First-principles data

Q: What does WC give for F substituting for O in YCu3O4 (Pm-3n) (1 in 16)?
A: The density of states within about 0.4 eV of the Fermi level is 0.385 states/eV per atom.

Q: What does HSE06 give for Bi-site Zn (Zn$_{\mathrm{Bi}}$) in tetragonal scheelite bismuth orthovanadate (25% Zn substitution)?
A: The calculated widest gap near the Fermi level is 2.932 eV and the calculated gap between filled and empty levels is 0.000 eV.